When the reaction Ru(C2H5)Cp(CO)* → Ru(C2H5)(CO)* + (Cp)* on Ru(10-11) is calculated with harmonic transition-state theory on RPBE//rev-vdW-DF2 (remark: a bond is so stretched that an adsorbate may be little more than its pieces; the barrier may be far too high, as the path may not begin at the reactant's lowest pose; the path may not begin at the reactant's pose), the log10 of the forward rate constant in s⁻¹ at 200 °C is 0.9, the log10 of the forward rate constant in s⁻¹ at 300 °C is 2.9 and the log10 of the forward rate constant in s⁻¹ at 400 °C is 4.3.
We ran harmonic transition-state theory on r2SCAN+rVV10//rev-vdW-DF2 on the reaction Mo(PhEt)2* → Mo(cyclo[C(CHCH3)CHCHCHCHCH])(PhEt)* + H* on Mo(110) (PhEt: ethylbenzene) (remark: the same calculation in rev-vdW-DF2 missed its lab check on barriers) and found that its log10 of the forward rate constant in s⁻¹ at 200 °C is 10.4, its log10 of the forward rate constant in s⁻¹ at 300 °C is 10.9, its log10 of the forward rate constant in s⁻¹ at 400 °C is 11.4, its log10 of the reverse rate constant in s⁻¹ at 300 °C, per site at unit coverages is -24.1 and its log10 of the probability of reaction per surface impingement from the gas at 300 °C is 0.0.
We ran harmonic transition-state theory on rev-vdW-DF2 on the surface reaction CH3NC(CH3)NCH2_ads → CH3NC(CH3)NCH_ads + H_ads on single-crystal Ir(111) (remark: this method missed its lab check on barriers) and found that its log10 of the forward rate constant in s⁻¹ at 200 °C is 5.5, its log10 of the forward rate constant in s⁻¹ at 300 °C is 6.8, its log10 of the forward rate constant in s⁻¹ at 400 °C is 7.7, its log10 of the reverse rate constant in s⁻¹ at 300 °C, per site at unit coverages is 6.5 and its log10 of the probability of reaction per surface impingement from the gas at 300 °C is 0.0.
We ran harmonic transition-state theory on optB88-vdW//rev-vdW-DF2 on the reaction cyclo[C(CH2CH3)(O)CHCHCHCH]* → (EtCp)* + O* on Rh(111) (remark: the same calculation in rev-vdW-DF2 missed its lab check on barriers) and found that its log10 of the forward rate constant in s⁻¹ at 200 °C is 9.0, its log10 of the forward rate constant in s⁻¹ at 300 °C is 9.7, its log10 of the forward rate constant in s⁻¹ at 400 °C is 10.2 and its log10 of the reverse rate constant in s⁻¹ at 300 °C, per site at unit coverages is 0.4.